Computed values

| Compound | Space group | Case | Functional | Remark | Result |
|---|---|---|---|---|---|
| IrRu | P4/mmm, #123 | (110)-oriented surface, 5.7 Å film | PBEsol | - | average DOS within approximately ±0.2 eV of the Fermi level 1.431 states/eV per atom |
| CdSi3Sr | I4mm, #107 | (100)-oriented surface, 9.3 Å film | PBE | doubtful | average DOS within approximately ±0.2 eV of the Fermi level 0.508 states/eV per atom |
| copper (Cu) | - | (110)-oriented film, about 10 Å thick, with Rh for the outermost Cu | PBE | - | average DOS within approximately ±0.2 eV of the Fermi level 0.870 states/eV per atom |
| IrRuSi4 | R-3m, #166 | (11-20)-oriented surface, 3.8 Å film | LDA | - | average DOS within approximately ±0.2 eV of the Fermi level 0.418 states/eV per atom |
| copper(II) selenide (CuSe) | P4/nmm, #129 | - | PBE | - | average DOS within approximately ±0.2 eV of the Fermi level 0.671 states/eV per atom; mean magnitude of the group velocity on the Fermi surface 4.772 10⁵ m/s |
| CaCuP | P63/mmc, #194 | - | PBEsol | doubtful | average DOS within approximately ±0.2 eV of the Fermi level 0.083 states/eV per atom |
| CuAu-type BiNa | - | (110)-oriented surface, 7.3 Å film | optB88-vdW | - | average DOS within approximately ±0.2 eV of the Fermi level 0.908 states/eV per atom |
| CsCl-type AgLi | - | (110)-oriented surface, 13.4 Å film | revPBE | doubtful | average DOS within approximately ±0.2 eV of the Fermi level 0.315 states/eV per atom |
| A7 antimony | - | - | LDA | - | average DOS within approximately ±0.2 eV of the Fermi level 0.068 states/eV per atom |
| Hf2TiCN2 | I4/mmm | (110) surface, 8.9 Å film | PBE | - | average DOS within approximately ±0.2 eV of the Fermi level 0.230 states/eV per atom |
| CoMoTi | Ima2, #46 | (010)-oriented surface, 8.8 Å film | r2SCAN | - | average DOS within approximately ±0.2 eV of the Fermi level 1.143 states/eV per atom |
| potassium (K) | - | (001)-oriented film, about 8 Å thick, with Cs for the outermost K | PBEsol | doubtful | average DOS within approximately ±0.2 eV of the Fermi level 1.156 states/eV per atom |
| chromium monotelluride (CrTe) | - | (10-10)-oriented film, about 10 Å thick, with Se for the outermost Te | PBEsol | - | average DOS within approximately ±0.2 eV of the Fermi level 0.610 states/eV per atom; spin polarization P close to the Fermi level 31.69 %; maximum spin magnetic moment on a single atom 3.510 μ_B |
| Cr3SeTe2 | P-6m2, #187 | (11-20)-oriented surface, 3.8 Å film | PBE | - | average DOS within approximately ±0.2 eV of the Fermi level 0.315 states/eV per atom; spin polarization P close to the Fermi level 86.39 %; maximum spin magnetic moment on a single atom 4.296 μ_B |
| Ge2HfNi | Pmn21, #31 | (100)-oriented surface, 3.9 Å film | PBE | - | average DOS within approximately ±0.2 eV of the Fermi level 0.513 states/eV per atom |
| LaPd2Sb2 | P4/nmm, #129 | (100)-oriented surface, 9.3 Å film | PBEsol | doubtful | average DOS within approximately ±0.2 eV of the Fermi level 0.494 states/eV per atom |